With rev-vdW-DF2//r2SCAN+rVV10, we obtain for the reaction Ru(hfac)* + Hhfac(g) → Ru(hfac)2* + 0.5 H2(g) at the added Ru atom (originally bonded to 3 Ru) on Ru(0001) with an adatom (1.57 nm² supercell) (remark: not checked against measurements; its electronic state is in doubt) a reaction energy of ligand uptake of -2.59 eV.

Calculations on a freestanding (100)-oriented tetragonal ZrO₂ (P42/nmc) thin film with a thickness of 8 cation layers (indexed with a = 3.6 Å, b = 3.6 Å, c = 5.2 Å, 2 × (O → 2 F) per 37 Å² surface cell on each side) with LDA on r2SCAN+rVV10 geometries (remark: not checked against measurements) yield an E_surf (mean of both faces, relative to the crystal and free HF and H2O at 0 K) of -0.38 J/m2, an E − E_ref (ref.: bulk monoclinic P21/c with isolated HF and H₂O at 0 K) of -57.2 meV per cation, a parent-crystal ΔE vs. bulk monoclinic (P21/c) of 54.7 meV per cation and a magnitude of the vacuum-level step across the film of 0.00 eV.

With ωB97M-V/SMD//B3LYP-D4 with no outer waters, we obtain for the aqueous [RuOF₄(OH)]⁻ ion (singlet state, octahedral geometry) a WBI_min(Ru–F) of 0.39, a largest WBI among the Ru–F bonds of 0.49, a Ru–oxo Wiberg bond index of 1.90 and a WBO(Ru–OH) of 0.79.

With DFT (r2SCAN), we obtain for a Ga atom (bonded to 4 O; 3.63 Å from the defect) at an O vacancy (charge +2; the missing O was bonded to 1 In and 2 Zn; nearest metals Zn at 2.6 Å, Zn at 2.7 Å, In at 3.1 Å, Zn at 3.5 Å and Ga at 3.6 Å) in amorphous InGaZnO4 (cooled at 270 K/ps) (remark: such values missed their lab check; a learned potential made the glass; includes a lasting rearrangement of the glass) a ⁷¹Ga QCC (C_Q) of 19.0 MHz and an electric-field-gradient (EFG) asymmetry η of 0.24.

With DFT (r2SCAN), we obtain for an In atom (with a share of the trapped electrons; neighbours O at 2.16, 2.18, 2.32 and 2.36 Å; nearest metal In at 2.90 Å; 5.51 Å from the defect) at interstitial H (charge -1; as a hydroxyl; nearest metals In at 2.6 Å, In at 2.6 Å, Zn at 2.7 Å, Zn at 2.8 Å and Zn at 3.0 Å) in amorphous In-Ga-Zn oxide (In:Ga:Zn = 2:1:2) (remark: a learned potential made the glass; it may ionize in a larger cell; metals trap two of the electrons, and in HSE06 such forms are almost never as stable as charge +1; includes a lasting rearrangement of the glass) a s-electron gain inside the atomic sphere vs. the same atom with no defect of 0.17.

Calculations on LuOs₂Si₂ in I4/mmm, #139 ((001) single crystal, transport along [100], fully diffuse surface scattering (p = 0)) with r2SCAN + a Boltzmann size-effect model (remark: not checked against measurements; its bulk resistivity comes from a calculation that missed its lab check) yield a resistivity at 295 K for a film thickness of 5 nm of 30.5 uOhm cm, a resistivity at 295 K for a film thickness of 10 nm of 26.1 uOhm cm and a resistivity at 295 K for a film thickness of 20 nm of 23.7 uOhm cm.

Calculations on the gas-phase DEA reaction C₂H₅F + e⁻ → C₂H₅⁻ + F (parent molecule: fluoroethane) with PBE0-D3(BJ)//ωB97X-D3(BJ) (remark: not checked against measurements) yield a thermochemical reaction threshold ΔE(0 K) of 5.08 eV.

Calculations on the reaction B-N + HF → B-F + H-N of one molecule with one B-N bond in amorphous Si₂₈B₂₄N₅₄C₈H₁₀ cell representing SiBCN with 8 at.% H (for one 1.51 Å bond taken as typical, between an attacked B with 2 N and 1 C nearest neighbours and a leaving N with 1 B and 2 Si at 124° and 140° to the bond) with PBE0-D3(BJ) on r2SCAN+rVV10 geometries (remark: not checked against measurements; the glass is a bond-switching model; this glass's gap and easiest reactions may be those of defects) yield an energy of the pre-reaction complex relative to the gas-phase molecule and the bare glass of 0.35 eV.